Simulation summary

OH-terminated α-cristobalite SiO₂(101) with 4.9 single Si-OH groups per nm², band of the O-H stretch of hydrogen-bonded OH bonded to Hf and Si (one mode per cell) at the reacting site before the step O-HfCl3* + MeOH → O-HfCl2(OMe)* + HCl (earlier: HfCl4 binds at O-H and loses Cl as HCl), simulation cell of 1.6 nm² / DFT-PBEsol (remark: not checked against measurements) / infrared intensity (per cell, field normal to the surface) 4.1 km/mol